First-principles data

a fit to the RPA's screening (on r²SCAN's bands) predicts that Ba<sub>4</sub>O(O<sub>2</sub>)<sub>3</sub> (C2/m, no. 12) has an inverse screening length μ of 1.37 Å⁻¹.
a fit to the RPA's screening (on r²SCAN's bands) gives NaSi<sub>2</sub>N<sub>3</sub> (Cmc2<sub>1</sub>, no. 36) an inverse screening length μ of 1.41 Å⁻¹.
a fit to the RPA's screening (on r²SCAN's bands) predicts that Rb2PdTe2 (Immm) has an inverse screening length μ of 1.13 Å⁻¹.
a fit to the RPA's screening (on r²SCAN's bands) gives Cs<sub>2</sub>Cd<sub>3</sub>S<sub>4</sub> (Pnma, no. 62) an inverse screening length μ of 1.22 Å⁻¹.